Computed values

SnAu$_{2}$In$_{2}$ in P$\bar{3}$m1, no. 164
functional: PBEsol
elastic constant C44: 10.87 GPa
Drude plasma energy (mean over directions): 7.712 eV
Drude plasma energy (in the basal plane): 7.915 eV
Drude plasma energy (along c): 7.290 eV
resistivity times mean free path, ρλ (mean over directions): 9.761 10⁻¹⁶ Ω m²
resistivity times mean free path, ρλ (in the basal plane): 9.135 10⁻¹⁶ Ω m²

AuPdSn in P4/nmm, on the lattice of AuInSn
functional: r2SCAN+SOC
remark: doubtful: a control may not isolate what it is meant to, or may not be quite as described
density of states within about 0.2 eV of the Fermi level: 0.593 states/eV per atom

SnMgSeO$_{6}$ in P312, no. 149
functional: DD-RSH-CAM
calculated smallest direct gap: 5.650 eV

YScAl2Ge2 in Pm
functional: PBEsol
density of states within about 0.4 eV of the Fermi level: 0.328 states/eV per atom
highest zone-centre vibration of the computed cell: 337.6 cm⁻¹
energy of mixing from ScAlGe and YAlGe in the Cmcm structure: 16.00 meV/atom

Al$_{3}$GaGd in I4mm, no. 107
functional: HSE06
calculated band gap: 0.0 eV

MgBaSbF in P4/nmm, no. 129
functional: HSE06
calculated smallest direct gap: 1.757 eV

2H-CuAlO2 in P63/mmc
functional: PBEsol+DMFT
calculated band gap: 4.0 eV

ZnHgMg$_{2}$Te$_{4}$ in Pmm2, no. 25, (100) plane strained biaxially by -0.8%
functional: r2SCAN
volume: 33 Å³ per atom

cubic Ca$_{2}$Si, +1.5% uniaxial strain parallel to [001]
functional: PBEsol on HSE06 bands with spin–orbit coupling
electron mobility at 300 K (mean over directions): 152.6 cm²/(V s)
electron mobility at 300 K (along the stress): 138.7 cm²/(V s)
electron mobility at 300 K (across the stress, on average): 159.5 cm²/(V s)

GaAlTa$_{8}$Ge$_{2}$ in P422, no. 89, (001) plane strained biaxially by -1.2%
functional: r2SCAN
calculated band gap: 0.0 eV

PdCoP in P4/nmm, no. 129
functional: HSE06
lowest optical phonon at the zone centre (negative if imaginary): 75.48 cm⁻¹

ZnCdSeTe in R3m, no. 160
functional: DD-RSH-CAM
calculated band gap: 1.8 eV